[HSE06] Y6Ca2BaO12 (P-6), temperature: 300: lattice thermal conductivity along the most conductive direction at room temperature from the Boltzmann transport equation with HSE06 = 5.01 W/(m·K), isotopically pure mean κL at room temperature (HSE06, BTE) = 3.02 W/(m·K), four-phonon scattering rate normalized to the total rate for heat-carrying phonons at room temperature (BTE at the HSE06 level) = 7.6 %, phonon mean free path at 50% cumulative lattice thermal conductivity at room temperature (BTE, HSE06) = 10.9 nm, κph(300 K) along a from HSE06 Boltzmann transport calculations = 2.02 W/(m·K), BTE-calculated LTC along the b axis at room temperature using HSE06 = 2.02 W/(m·K)
[HSE06] SrLaMgRuO6 (Pc): phonon mean free path at 50% cumulative lattice thermal conductivity at room temperature (BTE, HSE06) = 51.3 nm, four-phonon scattering rate normalized to the total rate for heat-carrying phonons at room temperature (BTE at the HSE06 level) = 6.2 %
[r2SCAN+rVV10] Sc3Te4 (R3m): crystal density = 5.33 g/cc, energy above the lowest-energy combination of other phases = 84 meV per atom, E_coh = 4.61 eV per atom, DOS at the Fermi level = 0.34 per eV per atom
[r²SCAN] SrZn2O3 (Pmn21): shear modulus = 39 GPa, Young modulus = 105 GPa
[r2SCAN+rVV10] ZrCa4N4 (P-1): ΔEf = -1.37 eV per atom
[r²SCAN] Ba4P2O (P2_1/c): ΔEf = -1.69 eV per atom
[PBEsol] ScRuSi (Pnma): B0 = 164 GPa
[r2SCAN+U] NiGe(BO3)2 (R-3): ΔEf = -2.17 eV per atom